First-principles data

Formula & Symmetry & Case & Functional & Computed band gap [eV] \\
\hline
rhombohedral Zn$_2$Zr$_3$Sc$_2$ & R3m & (11$\bar{2}$0) surface, 7.2 Å film & r²SCAN+SOC & 0.00 \\